| Compound | Space group | System | Method | Remark | Result |
|---|---|---|---|---|---|
| CoSi (cobalt monosilicide) | P2$_1$3 | interstitial He atom (He$_{\mathrm{i}}$), another low-energy site, He with 3 Si and 4 Co neighbors, 1.66 Å from the nearest ideal Si lattice position | PBEsol on rescaled r2SCAN geometries | not checked against measurements | E − E$_{ref}$ (no ZPE, ref. = most stable site in r2SCAN, with He adjacent to 2 Co + 1 Si) -0.01 eV |
| PtAl2 | Fm-3m | interstitial O, another low site, O next to 3 Al, host Pt displaced off the lattice sites, 1.15 Å from the nearest ideal Pt site | r2SCAN | not checked against measurements; the lowest interstitial has a host atom off its site, which may take a high barrier to reach | site energy relative to the r2SCAN minimum, O surrounded by 3 Al with displaced host Pt, ZPE-uncorrected 0.01 eV |
| ZrSi$_2$ (zirconium disilicide) | Cmcm | interstitial P atom (P$_{\mathrm{i}}$), secondary low-energy P kick-out site at Si, neighbours 3 Si + 4 Zr, off-site Si relaxation, 0.36 Å from the nearest ideal Si site | RPBE on rescaled r2SCAN geometries | not checked against measurements | site energy relative to the r2SCAN minimum, P surrounded by 3 Si and 4 Zr with displaced host Si, ZPE-uncorrected 0.07 eV |
| Pt (platinum) | Fm-3m | interstitial He atom (He$_{\mathrm{i}}$), alternative low-energy site, He coordinated by 6 Pt, 1.97 Å from the nearest ideal Pt position | PBEsol on rescaled r2SCAN geometries | not checked against measurements; run without spin, though r2SCAN would give the crystal moments | relative energy E$_{rel}$ with respect to the site most favoured by r2SCAN (He with 2 neighbouring Pt, no zero-point correction) 0.02 eV |
| TiC (titanium monocarbide) | Fm-3m | interstitial Ar atom (Ar$_{\mathrm{i}}$), another low-energy configuration, substitutional Ar on the C sublattice with the ejected C left off-lattice, Ar with 6 Ti and 12 C neighbors and 0.04 Å from the closest C site of the perfect crystal | r2SCAN+rVV10 on rescaled r2SCAN geometries | not checked against measurements; the lowest interstitial has a host atom off its site, which may take a high barrier to reach | energy relative to the most stable r2SCAN site (Ar with 6 Ti and 4 C neighbors, host C displaced off the lattice sites) excluding zero-point energy 0.09 eV |
| Ni2Al3 | P-3m1 | interstitial I, another low site, I takes a site of Al and pushes that atom out, I next to 5 Ni and 6 Al, host Al displaced off the lattice sites, 0.28 Å from the nearest ideal Al site | PBEsol on rescaled r2SCAN geometries | not checked against measurements; the lowest interstitial has a host atom off its site, which may take a high barrier to reach | energy relative to the most stable r2SCAN site (I with 6 Ni and 6 Al neighbors, host Al displaced off the lattice sites) excluding zero-point energy 0.11 eV |
| RuO2 | P42/mnm | interstitial F, another low site, F next to 2 Ru and 4 O, host O displaced off the lattice sites, 1.19 Å from the nearest ideal O site | PBEsol on rescaled r2SCAN geometries | not checked against measurements; run without spin, though r2SCAN would give the crystal moments | energy relative to the most stable r2SCAN site (F with 3 Ru and 4 O neighbors, host O displaced off the lattice sites) excluding zero-point energy 0.08 eV |